We ran WC on WTiAl10 (P312) (remark: doubtful) and found that its density of states within about 0.4 eV of the Fermi level is 0.469 states/eV per atom.